Computed values

| Compound | Symmetry | System | Theory | Remark | ²⁹Si isotropic hyperfine coupling constant [MHz] | Anisotropic part b of the silicon-29 hyperfine interaction (where A∥ = a + 2b) [MHz] |
|---|---|---|---|---|---|---|
| diamond cubic Si | Fd-3m | Te on Si's site next to a vacancy of Si, charge -1, spin 1/2, about Cs symmetry, nucleus: Si with 4 Si at 2.36 to 2.37 Å, 6.15 Å from the atom with the most spin, mean of 2 alike | PBEsol on HSE06 geometries | the isotropic part lacks core polarization | -8.28 | -1.52 |
| 4H-silicon carbide | - | vacant silicon site (VSi), 4H polytype, charge -1, spin 3/2, on the hexagonal site of Si, about C3v symmetry, nucleus: Si with 4 C at 1.83 to 1.91 Å, 1.83 Å from the atom with the most spin, mean of 9 alike | r2SCAN on HSE06 geometries | the isotropic part lacks core polarization | 8.72 | -0.20 |